DFT results

Compound & System & Method & Remark & ΔE_ads per NH3 vs. the bare slab (exothermic if negative) [eV] \\
\hline
a free-standing (011) film of 8 cation layers cut from polar orthorhombic (Pca21) ZrO2 & polar axis c, with 3 NH3 taken up on each face per 38 Å² cell & one-shot HSE06 on r2SCAN+rVV10 orbitals and geometries & not checked against measurements; includes the effect of the field from its faces' net charge; it may have no barrier to the lower form; rough, as the bare film leaves this phase; only metastable & -0.492 \\